Within r²SCAN, Rh$_{2}$PaGd (P2$_{1}$/m) is found to have a plasma energy of 3.15 eV, a r.m.s. Fermi speed of 3.62 ×10⁵ m/s, a product of resistivity and mean free path of 19.2 ×10⁻¹⁶ Ω m², a smallest principal plasma frequency of 2.90 eV, a largest principal plasma frequency of 3.36 eV and a resistivity × MFP along the best axis of 16.8 ×10⁻¹⁶ Ω m².